First-principles data

LAK on r²SCAN geometries run on non-crystalline In–Ga–Zn oxide with [In]:[Ga]:[Zn] = 1:3:6, O atom (bonded to 1 Ga and 2 Zn; 2.01 Å from the defect) at interstitial H (charge -1; as a hydroxyl; nearest metals Zn at 2.5 Å, Zn at 2.6 Å, Zn at 2.7 Å, Ga at 2.8 Å and Ga at 2.8 Å) (remark: such values missed their lab check; a learned potential made the glass; metals trap two of the electrons, and in HSE06 such forms are almost never as stable as charge +1) finished: C_Q(¹⁷O) = 4.72 MHz
HSE06 on r²SCAN geometries run on non-crystalline In–Ga–Zn oxide with [In]:[Ga]:[Zn] = 2:2:1, O atom (neighbours Zn at 1.91 Å (which has 4 O), Ga at 2.00 Å (5 O), Zn at 2.06 Å (5 O), In at 2.18 Å (5 O); 2.69 Å from the defect) at interstitial H (charge -1; as H on metal; nearest metals In at 1.9 Å, In at 1.9 Å, Zn at 3.0 Å, Ga at 3.3 Å and In at 3.4 Å) (remark: such values missed their lab check; a learned potential made the glass; usually not the lowest form at this charge) finished: C_Q(¹⁷O) = 2.22 MHz, quadrupolar asymmetry = 0.41
HSE06 on r²SCAN geometries run on amorphous indium-zinc oxide (1:3 In:Zn), O atom (neighbours Zn at 1.98 Å (which has 4 O), In at 2.06 Å (5 O), Zn at 2.07 Å (4 O), In at 2.17 Å (5 O); 3.47 Å from the defect) at an O vacancy (charge +2; the missing O was bonded to 1 In and 3 Zn; nearest metals Zn at 1.7 Å, In at 2.0 Å, Zn at 2.6 Å, Zn at 3.1 Å and Zn at 3.2 Å) (remark: such values missed their lab check; a learned potential made the glass) finished: C_Q(¹⁷O) = -2.66 MHz, quadrupolar asymmetry = 0.70
DFT (r2SCAN) run on non-crystalline In–Ga–Zn oxide with [In]:[Ga]:[Zn] = 2:1:2, O atom (bonded to 2 In and 1 Ga; to 2 In, 1 Ga and 1 Zn without the defect; 2.26 Å from the defect) at an O vacancy holding two H (charge +2; as one H on metal and a hydroxyl; the missing O was bonded to 2 In, 1 Ga and 1 Zn; nearest metals Zn at 1.9 Å, In at 2.2 Å, Ga at 2.4 Å, In at 2.6 Å and Zn at 3.2 Å) (remark: such values missed their lab check; a learned potential made the glass) finished: C_Q(¹⁷O) = 4.82 MHz, quadrupolar asymmetry = 0.48
LAK on r²SCAN geometries run on non-crystalline In–Ga–Zn oxide with [In]:[Ga]:[Zn] = 3:1:1, O atom (bonded to 2 In and 2 Zn; 3.10 Å from the defect) at interstitial H (charge -1; as H on metal; nearest metals Zn at 1.6 Å, Zn at 1.7 Å, In at 2.6 Å, In at 2.7 Å and In at 3.5 Å) (remark: such values missed their lab check; a learned potential made the glass; usually not the lowest form at this charge; includes a lasting rearrangement of the glass) finished: C_Q(¹⁷O) = -1.76 MHz
r²SCAN with semicore states run on amorphous InGaZnO4 of low density (5.24 g/cm³), O atom (bonded to 2 Ga and 1 Zn at 1.88 to 2.00 Å), defect-free, quenched sample 3 (remark: such values missed their lab check; a learned potential made the glass) finished: C_Q(¹⁷O) = 5.35 MHz
r²SCAN with semicore states run on non-crystalline In–Ga–Zn oxide with [In]:[Ga]:[Zn] = 1:3:2, O atom (bonded to 1 In, 2 Ga and 1 Zn at 1.87 to 2.39 Å), pristine structure from quench run 7 (remark: such values missed their lab check; a learned potential made the glass) finished: C_Q(¹⁷O) = 2.96 MHz
HSE06 on r²SCAN geometries run on amorphous In-Ga oxide (In:Ga = 1:5), O atom (bonded to 3 Ga; 3.75 Å from the defect) at interstitial H (charge -1; as a hydroxyl; nearest metals Ga at 2.3 Å, Ga at 2.4 Å, In at 2.6 Å, Ga at 2.8 Å and Ga at 3.0 Å) (remark: such values missed their lab check; a learned potential made the glass; metals trap two of the electrons, and in HSE06 such forms are almost never as stable as charge +1) finished: C_Q(¹⁷O) = 5.77 MHz
HSE06 on r²SCAN geometries run on amorphous gallium-zinc oxide (5:1 Ga:Zn), O atom (bonded to 3 Ga; 3.94 Å from the defect) at an O vacancy (charge +2; the missing O was bonded to 4 Ga; nearest metals Ga at 1.9 Å, Ga at 2.1 Å, Ga at 2.2 Å, Ga at 2.4 Å and Ga at 3.6 Å) (remark: such values missed their lab check; a learned potential made the glass) finished: C_Q(¹⁷O) = 5.48 MHz
LAK on r²SCAN geometries run on amorphous indium-gallium oxide (3:1 In:Ga), O atom (bonded to 3 In and 1 Ga; 2.95 Å from the defect) at an O vacancy (charge 0; the missing O was bonded to 2 In and 1 Ga; nearest metals Ga at 1.6 Å, In at 2.0 Å, In at 2.2 Å, Ga at 3.0 Å and In at 3.5 Å) (remark: such values missed their lab check; a learned potential made the glass) finished: C_Q(¹⁷O) = 1.04 MHz
r²SCAN with semicore states run on non-crystalline In–Ga–Zn oxide with [In]:[Ga]:[Zn] = 10:1:1, O atom (bonded to 2 In and 1 Ga at 1.86 to 2.15 Å), pristine structure from quench run 2 (remark: such values missed their lab check; a learned potential made the glass) finished: C_Q(¹⁷O) = 4.10 MHz
DFT (r2SCAN) run on amorphous Ga-Zn oxide (Ga:Zn = 1:1), O atom (bonded to 2 Ga and 1 Zn; 2.69 Å from the defect) at an O vacancy holding one H (charge -1; as H on metal; the missing O was bonded to 3 Ga; nearest metals Ga at 1.8 Å, Ga at 1.9 Å, Ga at 2.3 Å, Zn at 3.1 Å and Zn at 3.2 Å) (remark: such values missed their lab check; a learned potential made the glass; metals trap two of the electrons, and in HSE06 such forms are almost never as stable as charge +1) finished: C_Q(¹⁷O) = 3.33 MHz, quadrupolar asymmetry = 0.26
LAK on r²SCAN geometries run on non-crystalline In–Ga–Zn oxide with [In]:[Ga]:[Zn] = 4:2:3, O atom (bonded to 2 In and 1 Ga; 3.10 Å from the defect) at interstitial H (charge -1; as a hydroxyl; nearest metals Zn at 2.5 Å, Zn at 2.5 Å, In at 2.6 Å, In at 2.9 Å and In at 3.0 Å) (remark: such values missed their lab check; a learned potential made the glass; it may ionize in a larger cell; metals trap two of the electrons, and in HSE06 such forms are almost never as stable as charge +1; the sign means little, as η is near 1) finished: C_Q(¹⁷O) = 3.72 MHz
r²SCAN with semicore states run on amorphous In-Zn oxide (In:Zn = 1:2), O atom (bonded to 2 In and 1 Zn at 1.90 to 2.14 Å), defect-free, quenched sample 2 (remark: such values missed their lab check; a learned potential made the glass) finished: C_Q(¹⁷O) = 4.09 MHz
r²SCAN with semicore states run on amorphous In2O3, O atom (bonded to 3 In at 2.06 to 2.15 Å), defect-free, quenched sample 1 (remark: such values missed their lab check; a learned potential made the glass) finished: C_Q(¹⁷O) = 5.19 MHz
HSE06 on r²SCAN geometries run on non-crystalline In–Ga–Zn oxide with [In]:[Ga]:[Zn] = 1:2:1, O atom (bonded to 2 In and 2 Zn at 1.99 to 2.23 Å), pristine structure from quench run 3 (remark: such values missed their lab check; a learned potential made the glass) finished: C_Q(¹⁷O) = -2.55 MHz
HSE06 on r²SCAN geometries run on amorphous In-Ga oxide (In:Ga = 2:1), O atom (bonded to 3 In and 1 Ga; 2.15 Å from the defect) at an O vacancy (charge 0; the missing O was bonded to 1 In and 2 Ga; nearest metals In at 1.7 Å, Ga at 1.8 Å, Ga at 2.5 Å, Ga at 3.3 Å and In at 3.4 Å) (remark: such values missed their lab check; a learned potential made the glass; includes a lasting rearrangement of the glass; the sign means little, as η is near 1) finished: C_Q(¹⁷O) = -2.85 MHz
DFT (r2SCAN) run on non-crystalline In–Ga–Zn oxide with [In]:[Ga]:[Zn] = 3:1:2, O atom (bonded to 3 In and 1 Zn at 2.07 to 2.25 Å), pristine structure from quench run 5 (remark: such values missed their lab check; a learned potential made the glass) finished: C_Q(¹⁷O) = -1.80 MHz, quadrupolar asymmetry = 0.48
r²SCAN with semicore states run on amorphous gallium-zinc oxide (2:1 Ga:Zn), O atom (bonded to 2 Ga and 1 Zn at 1.80 to 2.02 Å), pristine structure from quench run 1 (remark: such values missed their lab check; a learned potential made the glass) finished: C_Q(¹⁷O) = 4.92 MHz
r²SCAN with semicore states run on amorphous gallium-zinc oxide (1:2 Ga:Zn), O atom (bonded to 1 Ga and 3 Zn at 1.92 to 2.08 Å), pristine structure from quench run 1 (remark: such values missed their lab check; a learned potential made the glass) finished: C_Q(¹⁷O) = -2.14 MHz
LAK on r²SCAN geometries run on non-crystalline In–Ga–Zn oxide with [In]:[Ga]:[Zn] = 1:4:1, O atom (of a hydroxyl; neighbours Ga at 1.96 Å (which has 5 O), In at 2.26 Å (6 O); H at 0.993 Å; 0.99 Å from the defect) at interstitial H (charge -1; as a hydroxyl; nearest metals Ga at 2.6 Å, In at 2.7 Å, In at 2.8 Å, In at 2.9 Å and Zn at 2.9 Å) (remark: such values missed their lab check; a learned potential made the glass; metals trap two of the electrons, and in HSE06 such forms are almost never as stable as charge +1; includes a lasting rearrangement of the glass) finished: C_Q(¹⁷O) = -4.74 MHz, quadrupolar asymmetry = 0.25
LAK on r²SCAN geometries run on amorphous indium-gallium oxide (1:2 In:Ga), O atom (bonded to 4 Ga; 3.54 Å from the defect) at interstitial H (charge -1; as a hydroxyl; nearest metals Ga at 2.4 Å, In at 2.5 Å, In at 2.8 Å, Ga at 2.9 Å and Ga at 3.0 Å) (remark: such values missed their lab check; a learned potential made the glass; it may ionize in a larger cell; metals trap two of the electrons, and in HSE06 such forms are almost never as stable as charge +1) finished: C_Q(¹⁷O) = 1.83 MHz
DFT (r2SCAN) run on non-crystalline In–Ga–Zn oxide with [In]:[Ga]:[Zn] = 2:1:1, O atom (of a hydroxyl; neighbours Ga at 2.12 Å (which has 6 O), In at 2.18 Å (6 O), In at 2.33 Å (6 O); H at 0.978 Å; 0.98 Å from the defect) at interstitial H (charge +1; as a hydroxyl; nearest metals In at 2.6 Å, In at 2.8 Å, Ga at 2.8 Å, In at 2.9 Å and Ga at 3.1 Å) (remark: such values missed their lab check; a learned potential made the glass) finished: C_Q(¹⁷O) = -5.47 MHz, quadrupolar asymmetry = 0.52
LAK on r²SCAN geometries run on non-crystalline In–Ga–Zn oxide with [In]:[Ga]:[Zn] = 3:2:1, O atom (bonded to 2 In and 1 Ga; 3.28 Å from the defect) at an O vacancy (charge +2; the missing O was bonded to 4 In; nearest metals In at 2.4 Å, In at 2.6 Å, In at 2.6 Å, In at 2.7 Å and Ga at 3.8 Å) (remark: such values missed their lab check; a learned potential made the glass) finished: C_Q(¹⁷O) = 5.11 MHz
DFT (r2SCAN) run on amorphous In-Ga-Zn oxide (In:Ga:Zn = 4:1:1), O atom (bonded to 4 In at 2.10 to 2.27 Å), defect-free, quenched sample 3 (remark: such values missed their lab check; a learned potential made the glass) finished: C_Q(¹⁷O) = 1.52 MHz, quadrupolar asymmetry = 0.41
HSE06 on r²SCAN geometries run on non-crystalline In–Ga–Zn oxide with [In]:[Ga]:[Zn] = 5:1:3, O atom (bonded to 3 In and 1 Zn at 2.01 to 2.25 Å), pristine structure from quench run 1 (remark: such values missed their lab check; a learned potential made the glass; the sign means little, as η is near 1) finished: C_Q(¹⁷O) = 1.83 MHz
r²SCAN with semicore states run on amorphous indium-gallium oxide (1:1 In:Ga), O atom (bonded to 1 In and 2 Ga at 1.86 to 2.17 Å), pristine structure from quench run 4 (remark: such values missed their lab check; a learned potential made the glass) finished: C_Q(¹⁷O) = 4.05 MHz
DFT (r2SCAN) run on amorphous Ga2O3, O atom (bonded to 3 Ga; 3.16 Å from the defect) at an O vacancy holding two H (charge +2; as one H on metal and a hydroxyl; the missing O was bonded to 3 Ga; nearest metals Ga at 1.8 Å, Ga at 1.9 Å, Ga at 2.2 Å, Ga at 2.8 Å and Ga at 2.9 Å) (remark: such values missed their lab check; a learned potential made the glass) finished: C_Q(¹⁷O) = 4.93 MHz, quadrupolar asymmetry = 0.33
LAK on r²SCAN geometries run on amorphous indium-zinc oxide (2:1 In:Zn), O atom (bonded to 2 In and 2 Zn at 1.97 to 2.30 Å), pristine structure from quench run 1 (remark: such values missed their lab check; a learned potential made the glass) finished: C_Q(¹⁷O) = 3.17 MHz